| formula | symmetry | theory | result |
|---|---|---|---|
| Pd6Ga2P | P-62m | DFT-r2SCAN | heat of formation -0.62 eV per atom |
| Ba3Sr5MnTi7O24 | Cm | DFT-HSE06 | largest sphere-integrated Mn moment magnitude 2.61 μ_B |
| Rb4Ce3S8 | R-3m | r2SCAN+rVV10 | energy separation between the two highest valence bands 0.24 eV |
| perovskite thulium chromite | - | r2SCAN+U | average Bader volume per Tm atom 11.7 Å3; average Bader volume per Cr atom 7.4 Å3; average Bader volume per O atom 11.4 Å3 |
| CsNaCoCl4 | P21/m | r2SCAN+U+rVV10 | site-averaged Co spin moment (incl. induced contributions) 3 μ_B |
| DyNiGe | Pnma | DFT-r2SCAN | mean Bader charge on dysprosium atoms 1.55 e; mean Bader charge on nickel atoms -0.65 e; mean Bader charge on germanium atoms -0.90 e |
| CuAuSe2S2 | P21/m | DFT-r2SCAN | bandgap pressure coefficient α_P -74.5 meV/GPa; calculated volumetric deformation potential of the energy gap 2.61 eV; calculated direct band gap deformation potential ∂E_g,dir/∂ln V 1.62 eV; hydrostatic bulk modulus 35.0 GPa |
| La6PdSn2 | P-62m | DFT-r2SCAN | volume 32.4 Å³ per atom |
| Sr3LaMn2Ti2O12 | P1 | r2SCAN+U | average Bader volume per Sr atom 15.2 Å3; average Bader volume per La atom 17.2 Å3; average Bader volume per Mn atom 7.0 Å3; average Bader volume per Ti atom 6.6 Å3; average Bader volume per O atom 12.1 Å3 |
| Mg4Pd15Bi | P4/mmm | DFT-r2SCAN | principal EFG component V_zz at the Bi site 7.49 ×10²¹ V/m²; EFG asymmetry (Bi) 0.00; magnitude of the Bi quadrupole coupling constant 76.5 MHz; Bi NQR frequency ν_NQR (highest line) 12.7 MHz |
| C4H4O3N2 | P-1 | r2SCAN+rVV10 | heat of formation -0.57 eV per atom |
| InRhIrO6 | P-31c | DFT-r2SCAN | In 5s electron count per atom (filled states) 0.5; barycentre of the filled part of the In 5s band referenced to the Fermi energy -6.18 eV; In 5p electron count per atom (filled states) 0.7; barycentre of the filled part of the In 5p band referenced to the Fermi energy -5.06 eV; Rh 4d electron count per atom (filled states) 7.0; barycentre of the filled part of the Rh 4d band referenced to the Fermi energy -3.05 eV |
| AlW4Se8 | F-43m | DFT-r2SCAN | bulk-to-shear modulus ratio 1.72; longitudinal sound velocity 4.33 km s⁻¹; v_t 2.48 km s⁻¹; mean acoustic wave velocity 2.75 km s⁻¹; Debye temperature 299 K; minimum phonon thermal conductivity 0.69 W m⁻¹ K⁻¹ |
| Cs2Sc2Bi2S | I4/mmm | r2SCAN+rVV10 | calculated band-gap energy (incl. SOC) 0.00 eV |
| HfZrCSe | P-3m1 | DFT-r2SCAN | reflectance (λ = 450 nm) 36 %; reflectance (λ = 550 nm) 44 %; reflectance (λ = 633 nm) 51 %; reflectance (λ = 650 nm) 53 % |
| BaCuAgSb2 | P4/nmm | r2SCAN+rVV10 | volume 24.8 Å³ per atom |